When a Cl atom (bonded to 3 Mo of the surface; one of 2 alike) of reacted Cl2 (split into 2 × Cl (on Mo)) on 0.5 ML O(3-fold hollow)/Mo(110)-(2×1) (at a coverage of 0.89/nm²) is calculated with PBEsol ΔSCF on r2SCAN+rVV10 geometries (remark: not checked against measurements; other products may be lower), the core-level Cl 2p3/2 binding-energy shift (relative to Cl bonded to Cl in gaseous Cl2, after adding the adsorbate-free surface's work function) is -3.71 eV.

When a Cl atom (bonded to Si, and to Al of the surface) of intact adsorbed SiCl4 on pristine α-Al2O3(0001) (at a coverage of 0.73/nm²) is calculated with r2SCAN ΔSCF on r2SCAN+rVV10 geometries (remark: not checked against measurements; at best metastable, as a reacted form is lower), the core-level Cl 2p3/2 binding-energy shift (relative to Cl bonded to Si in gaseous SiCl4) is 0.07 eV, the initial-state part of the Cl 2p3/2 shift (relative to Cl bonded to Si in gaseous SiCl4) is 1.14 eV and the final-state (screening) part of the Cl 2p3/2 shift (relative to Cl bonded to Si in gaseous SiCl4) is -1.07 eV.

We ran RPBE ΔSCF on r2SCAN+rVV10 geometries on a Cl atom (bonded to Ta, and to Ti of the surface; one of 4 alike) of intact adsorbed TaCl5 on bare TiN(100) (coverage 0.86 per nm²) (remark: not checked against measurements) and found that its core-level Cl 2p3/2 binding-energy shift (relative to Cl bonded to Ta in gaseous TaCl5, 2.32 Å from its heavy neighbour, after adding the adsorbate-free surface's work function) is -3.55 eV.

We ran r2SCAN ΔSCF on r2SCAN+rVV10 geometries on a Cl atom (in ClMoO2; bonded to Mo, and to Al of the surface) of reacted MoO2Cl2 (split into ClMoO2 (on Al and N) and Cl (on Al)) on clean AlN(10-10) (at a coverage of 1.08/nm²) (remark: not checked against measurements; other products may be lower) and found that its core-level Cl 2p3/2 binding-energy shift (relative to Cl bonded to Mo in gaseous MoO2Cl2) is -2.93 eV, its initial-state part of the Cl 2p3/2 shift (relative to Cl bonded to Mo in gaseous MoO2Cl2) is -1.74 eV and its final-state (screening) part of the Cl 2p3/2 shift (relative to Cl bonded to Mo in gaseous MoO2Cl2) is -1.19 eV.